Calculated properties

| Formula | Space group | Case | Theory | Remark | Result |
|---|---|---|---|---|---|
| a free-standing (100) film of 4 cation layers cut from non-polar orthorhombic (Pbcn) HfO2 | - | indexed on a 4.9 × 5.7 × 5.2 Å cell, bare | HSE06 on r²SCAN+rVV10 geometries | not checked against measurements; it may have no barrier to the lower form; only metastable | surface energy σ (mean of both faces) 1.94 J m⁻²; energy with respect to the bulk monoclinic (P21/c) phase 963.9 meV per cation; absolute difference in E_vac between the top and bottom surfaces 0.00 eV |
| (0001)-oriented InN with a surface that is 2×2 reconstructed with N adatoms and otherwise covered by adsorbed hydrogen | - | reaction OH* + H* → H2O(g) (recombinative desorption) at an adatom and the nearest rest atom (N-H and In-OH), 1.30 nm² supercell | r²SCAN+rVV10 | this method missed its lab check on barriers; a structure isn't fully relaxed; no saddle was found | forward reaction barrier, Ea,fwd 3.26 eV |
| pristine anatase TiO2(101) | - | O atom (bonded to Mo) of intact adsorbed MoOCl4, 0.86 nm⁻² coverage | r²SCAN on r²SCAN+rVV10 geometries | partly dissociated, with a bond stretched by over 18%; at best metastable, as a reacted form is lower | Bader charge on O in the ground state -0.66 e; Bader atomic charge q(O) in the core-hole final state, hole charge counted -0.47 e; gain in QTAIM electron population of the adsorbate due to the core hole (exaggerates the charge transfer) 0.31 |
| the aqueous oxidation of the Ge-Ge bond of GeH2(GeH3)-GeH3 (a cluster model of germanium) by H2O2 | - | no further explicit waters, etchant at 1 mol/L, one-step oxidation | r²SCAN-D4/SMD//B3LYP-D4 | this method missed its lab check; a closed shell was kept, though an open one is lower; B3LYP-D4 and ωB97M-V disagree, so the saddle may be misplaced; ωB97M-V's barriers for Ge and SiGe are far above those from measured etch rates | Gibbs free energy barrier at 25 °C (largest rise from the reactants or any preceding minimum) 114.3 kJ/mol; per-bond log10 TST rate (rate in s⁻¹) for 1 M etchant at T = 25 °C -7.2 |
| Rh(CH2CHCH2)(CO)* on Al/Rh-terminated RhAl(110) precovered with 4.0 Al(CH3)/nm² | - | supercell area of 1.01 nm² | RPBE//rev-vdW-DF2 | the same calculation in rev-vdW-DF2 missed its lab check on clean surfaces | formation energy w.r.t. Rh(s) + CH4(g) + H2O(g) + H2(g) 4.91 eV; adsorption energy relative to that on the clean surface (positive = destabilized) 0.38 eV |
| α-aluminum(III) oxide | R-3c, no. 167 | defect pair of a Ca-on-Al substitution and a Cl-on-O substitution, charge +2, spin 1, about C1 symmetry, nucleus: Cl with 3 Al at 2.14 to 2.25 Å and 1 Ca at 2.50 Å, part of the defect, 6.03 Å from the atom with the most spin | DD-PBE0 on HSE06 geometries | the isotropic part lacks core polarization | isotropic part of the ³⁵Cl hyperfine interaction 0.72 MHz; anisotropic HFCC b for ³⁵Cl (A∥ = a_iso + 2b) 0.74 MHz |
| tetragonal Ru2Al3 | I4/mmm, no. 139 | Mn diffusion by exchange with a vacancy, substitutional on the Ru site, paired with V_Ru | RPBE on r²SCAN geometries | not checked against measurements; an upper bound; activation energies built on it missed their lab check | activation energy for migration within the (001) plane 3.00 eV; upper-bound activation energy for migration in three dimensions 5.83 eV; E_saddle,max (solute hops) − E_min (solute–vacancy pair) 2.30 eV |
| first intermediate in the aqueous cleavage of the Si-O bond of Si(OSiH3)2(OH)-OH (a cluster model of SiO2) by F⁻ with NH4⁺ | - | 3 further explicit waters, etchant at 1 mol/L, its parts already together, associative path; at this point: adduct | B3LYP-D4/C-PCM | - | d(Si–O) for the bond to the leaving group 1.675 angstrom; new-bond length d(Si–F) 1.750 angstrom; ∠(new ligand–central atom–leaving group) 87 ° |
| tetragonal Al3Hf | I4/mmm, no. 139 | freestanding 2.35 nm thick membrane with (112) surface orientation, made, D0_22 structure, 10 atomic layers thick | PBEsol on rescaled r²SCAN geometries | this method missed its lab check on elements' work functions | workfunction ϕ 4.08 eV |
| gaseous YEt2(NH2) | - | name: amidodiethylyttrium | binary-encounter-Bethe (BEB) theory on Hartree-Fock orbitals with an ωB97M-V threshold | not checked against measurements | electron-impact total ionization cross section (TICS) at 50 eV 18.0 Å²; electron-impact total ionization cross section (TICS) at 70 eV 18.9 Å²; electron-impact total ionization cross section (TICS) at 100 eV 18.3 Å²; electron-impact total ionization cross section (TICS) at 200 eV 14.3 Å²; electron-impact total ionization cross section (TICS) at 500 eV 8.34 Å²; electron-impact total ionization cross section (TICS) at 1000 eV 5.03 Å² |
| amorphous Si52N56H16 (a model of Si-rich SiN:H at 13 at.% H concentration) | - | one N2 molecule, energetically preferred site in one glass model, centered 2.39 Å from the nearest atom of the unperturbed network, closest approach N–H at 2.32 Å | PBE0-D3(BJ) on r²SCAN+rVV10 geometries | not checked against measurements; the glass is a bond-switching model; for the intact gas, which may also react with the glass | insertion energy (from the gas phase, negative when bound) -0.04 eV |
| Ge-centred dangling bond with Si₂Ge back-bonds near the SiO2/Si0.75Ge0.25(001) interface with Si0.75Ge0.25 at its own relaxed lattice constant | - | 0.9 Å into the Si0.75Ge0.25 from interface 1, total charge 0, reaction: Ge• + NH3 → Ge-NH2 + H | r²SCAN+rVV10 | one path at one site in one model; the bonds that change differ from those named; the released atom ends up bonded, not free; not checked against measurements | ETS − EFS 0.04 eV |
| hafnium zirconate (HfZrO4) | Cmmm, no. 65 | Ag-on-Hf substitution, μi = μi(pure element) for every species | HSE06 | a hybrid suits this metal reservoir poorly; not checked against measurements | E_form at the VBM (q = -3) 18.90 eV |
| carbon in-diffusion at the ferromagnetic cobalt(0001) surface | - | C coverage 2.1 atoms/nm², from the most stable surface site to the most stable subsurface site up to 2.15 Å deep | BEEF-vdW + harmonic transition-state theory on rescaled rev-vdW-DF2 geometries and vibrations | the same calculation in rev-vdW-DF2 missed its lab check | rate constant at 200 °C expressed as log₁₀(k/s⁻¹) 0.9; rate constant at 300 °C expressed as log₁₀(k/s⁻¹) 3.0; rate constant at 400 °C expressed as log₁₀(k/s⁻¹) 4.5 |
| bare Pt(111) | - | Cl atom (bonded to 3 Pt of the surface; one of 2 alike) of the adsorbed product of the step WCl4* → WCl3* + Cl* (earlier: WCl5 dissociates at its bond to Cl), coverage 0.94 per nm² | PBEsol ΔSCF on r²SCAN+rVV10 geometries | its lab check passed, but had no case like this; the program warned about the relaxation's electronic state; the product may have lower forms | Cl 2p3/2 BE (vs. EF, one-point calibration to experiment) 198.45 eV |
| amorphous In-Ga mixed oxide with a molar In-to-Ga ratio of 1:2 | - | O atom (bonded to 4 In; 3.49 Å from the defect) at an O vacancy (charge +2; the missing O was bonded to 2 In and 1 Ga; nearest metals Ga at 2.2 Å, In at 2.5 Å, Ga at 2.5 Å, In at 2.9 Å and In at 3.5 Å) | HSE06 on r²SCAN geometries | such values missed their lab check; a learned potential made the glass | ¹⁷O quadrupolar coupling constant C_Q -2.56 MHz |